{"formula": "InGaZnO4 (amorphous, low density, 4.75 g/cm³)", "case": "O atom (bonded to 1 In, 1 Ga and 1 Zn at 1.82 to 2.05 Å), undefected host, quenched structure no. 3", "xc": "r2SCAN with semicore states", "remark": "such values missed their lab check; a learned potential made the glass", "nuclear quadrupole coupling constant C_Q of ¹⁷O [MHz]": 4.96}